Q: What does DFT-PBEsol give for monoclinic NiO6Zn5 in #12 (+3% shear, axes [100] and [010])?
A: The largest local magnetic moment (spin contribution) is 1.529 μ_B, the strain energy E_s is 1.891 meV per atom and the shear stress τ is 2.112 GPa.

Q: What does OFR2 give for hexagonal IrLi in #187?
A: The formation enthalpy is -0.22 eV atom⁻¹.

Q: What does PET-MAD-S 1.6 (machine-learned potential) give for orthorhombic CsHg2Li2RbSe4 in #35?
A: The formation enthalpy is -1.03 eV atom⁻¹.

Q: What does DFT-PBEsol give for orthorhombic PdTi5 in #65?
A: The volume is 16.0 A^3/atom.

Task: estimate the DFT-r2SCAN result for tetragonal AsTaY in #139 (+0.75% equibiaxial strain in (001)).
Answer: lattice parameter along the a axis 4.022 Å, lattice parameter c 15.29 Å, volumetric mass density 9.261 g/cm3, mean NN distance 2.841 Å, d_min(Y–first shell) 2.934 Å and longest Y bond length in the first coordination shell 3.042 Å

Task: estimate the r2SCAN+rVV10 result for ScSi2TaO8 in I-4.
Answer: volume 9.3 A^3/atom

Task: estimate the vdW-DF-cx+SOC result for cubic Co7Mn in #225.
Answer: total magnetic moment per atom 1.72 Bohr magnetons per atom

Q: What does DFT-PBEsol give for orthorhombic Al3Co4Ni2Pt2Si in #42?
A: The volumetric mass density is 8.702 g/cm3, the mean NN distance is 2.305 Å, the lattice parameter along the a axis is 7.629 Å, the b-axis length is 7.808 Å, the lattice parameter c is 10.92 Å and the average distance from Si to its 8 nearest neighbors is 2.299 Å.

Q: What does DFT-HSE06 give for orthorhombic InKS in #62?
A: The volume is 27.6 A^3/atom.

Task: estimate the r2SCAN+D3(BJ)-ATM result for monoclinic O8P2SrZr in #12.
Answer: electron band mass 1.91 m0

Q: What does DFT-r2SCAN give for rhombohedral F6WZn in #148?
A: The DOS within ~0.2 eV of E_F is 1.746 states/eV per atom.

Q: What does PET-OMAD-S (machine-learned potential) give for tetragonal AlBeGaSe4 in #82?
A: The bulk modulus B is 48 GPa.